Task: estimate the DFT (LDA) result for a (101)-oriented AlTlPo₂ surface (No. 140) (d_slab = 10.7 Å).
Answer: ionization potential 4.66 eV

Task: estimate the r2SCAN+rVV10 result for a neutral Se monovacancy (V_Se) (next to 3 Al) in a sheet of InAlSe₃ (indium aluminum selenide) (calculated in a cell of 45 atoms) (remark: doubtful).
Answer: ionization potential 6.53 eV

Task: estimate the rev-vdW-DF2 result for a 2D sheet of TiCl₂ (titanium chloride) (No. 42) (4L).
Answer: ionization potential 4.45 eV

Q: What does DFT-PBEsol give for a (100)-oriented intermetallic BaCa₃Pd surface (No. 107) (d_slab = 5.7 Å)?
A: The ionization potential is 2.48 eV.

Q: What does DFT (LDA) give for a (001)-oriented KAsF₆ surface (No. 12) (d_slab = 4.2 Å)?
A: The ionization potential is 9.60 eV.

Task: estimate the DFT-PBEsol result for a (010) slab of Na₂Cu₂ZrS₄ (sodium copper zirconium sulfide) (No. 12) (d_slab = 5.5 Å).
Answer: ionization potential 3.75 eV

Task: estimate the DFT-HSE06 result for a (001) slab of MgTiO₃ (magnesium titanium oxide) (No. 2) (d_slab = 10.1 Å).
Answer: ionization potential 8.08 eV

Q: What does r2SCAN+D3(BJ) give for a sheet of MgSnSi2O6 (R3) (2 layers) (remark: doubtful)?
A: The ionization potential is 3.77 eV.

Q: What does HISS+SOC give for a (001) slab of Sr₂VN₃ (strontium vanadium nitride) (No. 15) (d_slab = 12.2 Å)?
A: The ionization potential is 4.71 eV.

Task: estimate the DFT-PBEsol result for a (010)-oriented Ba₂CN₂Br₂ surface (No. 12) (d_slab = 9.2 Å).
Answer: ionization potential 4.78 eV

Task: estimate the HSE03 result for a Cl-on-O substitution (Cl_O) (3-fold site) in a sheet of MnTeMoO₆ (1 in every 24 substituted) (remark: not the ground state; doubtful).
Answer: ionization potential 6.06 eV

Q: What does DFT-PBEsol give for a (001)-oriented KSbF₆ surface (No. 225) (d_slab = 13.6 Å)?
A: The ionization potential is 9.57 eV.

Task: estimate the DFT-PBEsol result for a Cl-on-Se substitution (Cl_Se) in a sheet of TeSe₂ (1 in every 24 substituted) (remark: doubtful).
Answer: ionization potential 5.29 eV

Task: estimate the DFT-r2SCAN result for the (11-20) surface of LiBaP (P63/mmc) (11.2 Å film).
Answer: ionization potential 3.07 eV

Task: estimate the HSE12 result for a (100)-oriented TiSiO₄ surface (No. 113) (d_slab = 8.7 Å).
Answer: ionization potential 9.20 eV

Q: What does r2SCAN+D3(BJ)-ATM give for a (001) slab of FrSnTe₃ (francium tin telluride) (No. 2) (d_slab = 7.1 Å)?
A: The ionization potential is 3.59 eV.

Q: What does DFT-HSE06 give for a (010) slab of CsLiCdO₂ (cesium lithium cadmium oxide) (No. 2) (d_slab = 22.5 Å)?
A: The ionization potential is 4.32 eV.

Q: What does HISS give for a (100) slab of BaI₄ (barium iodide) (No. 2) (d_slab = 23.0 Å)?
A: The ionization potential is 6.80 eV.

Task: estimate the HISS+SOC result for a (112̄0)-oriented KBrF₆ surface (No. 166) (d_slab = 3.8 Å).
Answer: ionization potential 9.44 eV

Q: What does DFT-HSE06 give for a (010) slab of HgGa₂Se₂ (mercury gallium selenide) (No. 12) (d_slab = 5.6 Å)?
A: The ionization potential is 5.39 eV.

Q: What does BEEF-vdW give for a (100)-oriented CdCaBaPAs surface (No. 36) (d_slab = 8.7 Å)?
A: The ionization potential is 3.94 eV.

Q: What does DFT-PBEsol give for a (010) slab of Tl₂HgSe₂ (thallium mercury selenide) (No. 55) (d_slab = 5.7 Å)?
A: The ionization potential is 4.76 eV.

Task: estimate the DFT-HSE06 result for a (100)-oriented In₂PAs surface (No. 29) (d_slab = 10.9 Å).
Answer: ionization potential 5.31 eV

Q: What does DFT-PBEsol give for a (110) slab of MoGaO₃ (molybdenum gallium oxide) (No. 15) (d_slab = 13.4 Å) (remark: not the ground state)?
A: The ionization potential is 4.07 eV.

Q: What does optB86b-vdW give for a 2D sheet of Bi₂PoSe₂ (No. 160) (1-layer-thick film) (remark: doubtful)?
A: The ionization potential is 6.03 eV.

Q: What does TASK give for a (001) slab of YAgSe₂ (yttrium silver selenide) (No. 113) (d_slab = 12.8 Å)?
A: The ionization potential is 5.38 eV.

Q: What does r2SCAN+D3(BJ) give for the (11-20) surface of HgZn2S2Se (R3m) (7.9 Å film)?
A: The ionization potential is 5.93 eV.

Task: estimate the DFT-PBEsol result for a (110) slab of K₂LiGaAs₂ (potassium lithium gallium arsenide) (No. 64) (d_slab = 4.8 Å).
Answer: ionization potential 3.12 eV

Task: estimate the DFT (LDA) result for a (100)-oriented SnCd₂SiP₄ surface (No. 82) (d_slab = 8.6 Å).
Answer: ionization potential 5.22 eV

Task: estimate the rev-vdW-DF2 result for a 2D sheet of MgBi₂Te₄ (magnesium bismuth telluride) (No. 166) (1-layer-thick film).
Answer: ionization potential 5.36 eV

Task: estimate the HISS result for a (010)-oriented HgCd₃SeTe₃ surface (No. 8) (d_slab = 4.5 Å).
Answer: ionization potential 6.11 eV

Q: What does r2SCAN+rVV10 give for a (010) slab of CdNiF₄ (cadmium nickel fluoride) (No. 65) (d_slab = 10.4 Å)?
A: The ionization potential is 6.96 eV.